crystal & space group & case & observed & theory & result \\
\hline
stannite Cu2ZnGeSe4 & I-42m, tetragonal & +1.5% biaxial strain in the (001) plane & unstrained Cu2ZnGeSe4 (I-42m): a = 5.606 Å (reported as stannite, Cu/Zn disorder likely, X-ray diffraction); unstrained Cu2ZnGeSe4 (tetragonal stannite, I-42m): density 5.54 g/cm³ (calculated from X-ray cell) & DFT (PBEsol) & lattice parameter along the a axis 5.646 Å; cell parameter along the c axis 10.88 Å; ρ 5.561 g/cm³; mean distance to the closest neighbouring atom 2.397 Å; shortest Ge–neighbor distance in the first coordination shell 2.430 Å; d_max from Ge to its first coordination shell 2.430 Å \\
MoCrO5S & Pm, monoclinic & -1% biaxial strain in the (001) plane & - & PBE+D3(BJ) & lattice parameter along the a axis 4.249 Å; cell length b 6.133 Å; cell parameter along the c axis 5.597 Å; ρ 3.186 g/cm³; mean distance to the closest neighbouring atom 1.722 Å; shortest S–neighbor distance in the first coordination shell 1.998 Å \\
Mn3NiSiO7 & P63, hexagonal & - & - & PBE+U & lattice parameter along the a axis 7.963 Å; cell parameter along the c axis 4.832 Å \\
CoCuAl5 & Cm, monoclinic & +1% biaxial strain in the (010) plane & - & DFT (PBEsol) & lattice parameter along the a axis 8.860 Å; cell length b 2.767 Å; cell parameter along the c axis 8.112 Å; ρ 4.303 g/cm³; mean distance to the closest neighbouring atom 2.538 Å; shortest Al–neighbor distance in the first coordination shell 2.468 Å \\
MgTlVO4 & Pnma, orthorhombic & - & - & PBE+U & lattice parameter along the a axis 9.638 Å; cell length b 7.420 Å; cell parameter along the c axis 5.762 Å \\
AgInAsCl & P3m1, trigonal & +2% biaxial strain in the (0001) plane & - & r2SCAN meta-GGA & lattice parameter along the a axis 4.372 Å; cell parameter along the c axis 6.942 Å; ρ 4.813 g/cm³; mean distance to the closest neighbouring atom 2.567 Å; shortest Ag–neighbor distance in the first coordination shell 2.518 Å; d_max from Ag to its first coordination shell 2.761 Å \\
NbWV2Se8 & P3m1, trigonal & at 6 GPa & - & PBE+D3(BJ) & lattice parameter along the a axis 3.254 Å; cell parameter along the c axis 23.77 Å; ρ 7.701 g/cm³; mean distance to the closest neighbouring atom 2.494 Å; average V-site bond length (6 nearest neighbors) 2.453 Å \\
MgCo3O4 & P2/m, monoclinic & - & - & DFT (PBEsol) & lattice parameter along the a axis 3.028 Å; cell length b 2.863 Å; cell parameter along the c axis 8.284 Å; ρ 6.154 g/cm³; mean distance to the closest neighbouring atom 2.055 Å; lattice angle β of the conventional cell 95.17 deg \\
ScCu3Se3 & R-3 & at 15 GPa & ScCu3Se3 (trigonal, P-3) at ambient pressure: density 6.5 g/cm³ (X-ray) & r2SCAN meta-GGA & lattice parameter along the a axis 6.474 Å; cell parameter along the c axis 18.42 Å; ρ 7.039 g/cm³; mean distance to the closest neighbouring atom 2.384 Å; shortest Se–neighbor distance in the first coordination shell 2.342 Å; d_max from Se to its first coordination shell 2.632 Å \\
HfZrTiN3 & P3m1, trigonal & +0.75% biaxial strain in the (0001) plane & - & DFT (PBEsol) & lattice parameter along the a axis 3.160 Å; cell parameter along the c axis 7.588 Å; ρ 9.097 g/cm³; mean distance to the closest neighbouring atom 2.197 Å; shortest Ti–neighbor distance in the first coordination shell 2.149 Å; d_max from Ti to its first coordination shell 2.194 Å \\
HfSiO4 & P2 & -0.75% uniaxial strain along [010] & unstrained HfSiO4 (phase not stated): density 6.97 g/cm³ & r2SCAN meta-GGA & lattice parameter along the a axis 5.716 Å; cell length b 6.109 Å; cell parameter along the c axis 9.495 Å; ρ 4.068 g/cm³; mean distance to the closest neighbouring atom 1.701 Å; shortest Si–neighbor distance in the first coordination shell 1.615 Å \\
TiSi4C5 & R3m, rhombohedral & -1% biaxial strain in the (0001) plane & - & DFT (PBEsol) & lattice parameter along the a axis 3.082 Å; cell parameter along the c axis 38.85 Å; ρ 3.433 g/cm³; mean distance to the closest neighbouring atom 1.891 Å; shortest C–neighbor distance in the first coordination shell 1.877 Å; d_max from C to its first coordination shell 2.059 Å \\
Nb4CN3 & P-3m1, trigonal & -1.6% biaxial strain in the (11-20) plane & - & DFT (PBEsol) & lattice parameter along the a axis 2.956 Å; cell parameter along the c axis 10.77 Å; ρ 8.564 g/cm³; mean distance to the closest neighbouring atom 2.155 Å; shortest Nb–neighbor distance in the first coordination shell 2.152 Å; d_max from Nb to its first coordination shell 2.221 Å \\
Na2MgZnAs2 & P-4m2 & - & - & DFT (PBEsol) & lattice parameter along the a axis 4.222 Å; cell parameter along the c axis 7.109 Å; ρ 3.741 g/cm³; mean distance to the closest neighbouring atom 2.750 Å; shortest Zn–neighbor distance in the first coordination shell 2.625 Å; d_max from Zn to its first coordination shell 2.625 Å \\
AgNiAsCl & R3m, rhombohedral & - & - & DFT (PBE) & lattice parameter along the a axis 3.422 Å; cell parameter along the c axis 22.09 Å; ρ 6.157 g/cm³; mean distance to the closest neighbouring atom 2.456 Å; shortest Cl–neighbor distance in the first coordination shell 2.469 Å; d_max from Cl to its first coordination shell 2.590 Å \\
Co2SbAsS2 & P21, monoclinic & +1.6% biaxial strain in the (001) plane & - & DFT (PBE) & lattice parameter along the a axis 5.807 Å; cell length b 5.812 Å; cell parameter along the c axis 5.695 Å; ρ 6.544 g/cm³; mean distance to the closest neighbouring atom 2.352 Å; shortest As–neighbor distance in the first coordination shell 2.398 Å \\